First-principles data

compound & symmetry & system & theory & result \\
\hline
TaMo2 & P-3m1 & neutral B interstitial, 36-atom cell, Mo-rich & GGA-PBEsol & formation energy 1.38 eV \\
Sc$_3$Zr & No. 194 & - & GGA-PBEsol & average volume per atom 23.1 Å3/atom \\
(101)-oriented Ca$_4$InSb surface & No. 123 & film 17.2 angstroms in thickness & HSE & calculated band gap 0.22 eV \\
YPt$_5$Pd$_2$ & No. 55 & Zn dopant on a Pd site (Zn$_{\mathrm{Pd}}$), 1-in-8 replacement & r²SCAN & ΔE$_{sub}$ -0.86 eV \\